According to r2SCAN, YPd4AuAl2 in I4/mmm has an imaginary part of the interband dielectric function at 3 eV of 14 and an imaginary part of the interband dielectric function at 5 eV of 6.5.
According to r2SCAN, CuAlAsO in P4/nmm has an imaginary part of the interband dielectric function at 0.5 eV of 7.8, an imaginary part of the interband dielectric function at 0.75 eV of 6.6, an imaginary part of the interband dielectric function at 1 eV of 7.5, an imaginary part of the interband dielectric function at 1.25 eV of 8.1, an imaginary part of the interband dielectric function at 1.5 eV of 13 and an imaginary part of the interband dielectric function at 2 eV of 13.
At the r2SCAN level, Y3Ir7Zn2 in R-3m shows an imaginary part of the interband dielectric function at 3 eV of 14 and an imaginary part of the interband dielectric function at 5 eV of 6.8.
At the r2SCAN level, Y6PtAu5 in Immm shows an imaginary part of the interband dielectric function at 0.5 eV of 59, an imaginary part of the interband dielectric function at 0.75 eV of 41, an imaginary part of the interband dielectric function at 1 eV of 25, an imaginary part of the interband dielectric function at 1.25 eV of 11, an imaginary part of the interband dielectric function at 1.5 eV of 5.8 and an imaginary part of the interband dielectric function at 2 eV of 4.9.
According to r2SCAN, SrMgPt2Zn2 in P-3m1 has an imaginary part of the interband dielectric function at 3 eV of 12 and an imaginary part of the interband dielectric function at 5 eV of 3.8.
According to r2SCAN, Y4MgCu5 in P4/mmm has an imaginary part of the interband dielectric function at 0.5 eV of 86, an imaginary part of the interband dielectric function at 0.75 eV of 45, an imaginary part of the interband dielectric function at 1 eV of 26, an imaginary part of the interband dielectric function at 1.25 eV of 18, an imaginary part of the interband dielectric function at 1.5 eV of 12 and an imaginary part of the interband dielectric function at 2 eV of 9.5.
At the r2SCAN level, Ti2FePt in P4/mmm shows an imaginary part of the interband dielectric function at 3 eV of 17 and an imaginary part of the interband dielectric function at 5 eV of 12.
At the r2SCAN level, Nb4NiInC2 in P-6m2 shows an imaginary part of the interband dielectric function at 0.5 eV of 36, an imaginary part of the interband dielectric function at 0.75 eV of 39, an imaginary part of the interband dielectric function at 1 eV of 40, an imaginary part of the interband dielectric function at 1.25 eV of 32, an imaginary part of the interband dielectric function at 1.5 eV of 32 and an imaginary part of the interband dielectric function at 2 eV of 23.
At the r2SCAN level, VFe3 in Fm-3m shows an imaginary part of the interband dielectric function at 0.5 eV of 38, an imaginary part of the interband dielectric function at 0.75 eV of 33, an imaginary part of the interband dielectric function at 1 eV of 27, an imaginary part of the interband dielectric function at 1.25 eV of 22, an imaginary part of the interband dielectric function at 1.5 eV of 19 and an imaginary part of the interband dielectric function at 2 eV of 22.
At the r2SCAN level, ScNbAs in Pnma shows an imaginary part of the interband dielectric function at 0.5 eV of 22, an imaginary part of the interband dielectric function at 0.75 eV of 33, an imaginary part of the interband dielectric function at 1 eV of 25, an imaginary part of the interband dielectric function at 1.25 eV of 24, an imaginary part of the interband dielectric function at 1.5 eV of 23 and an imaginary part of the interband dielectric function at 2 eV of 22.
According to r2SCAN, Sc3IrZn in Cmcm has an imaginary part of the interband dielectric function at 3 eV of 8.6 and an imaginary part of the interband dielectric function at 5 eV of 11.
According to r2SCAN, La3Zn3In2 in Cmcm has an imaginary part of the interband dielectric function at 3 eV of 9.2 and an imaginary part of the interband dielectric function at 5 eV of 7.8.